Simulation summary

When MgO (space group Fm-3m) (+2.4% biaxial strain in the (001) plane) is calculated with GGA-PBEsol, the lowest optical-branch frequency at the BZ center (negative for an imaginary mode) is 312.1 cm⁻¹.
We ran PBEsol on HSE06 bands+SOC on cubic Be2C (space group Fm-3m) (under biaxial strain of -0.8% in the (001) plane) (remark: doubtful) and found that its out-of-plane hole mobility at 300 K (normal to the strain plane) is 1179 cm² V⁻¹ s⁻¹.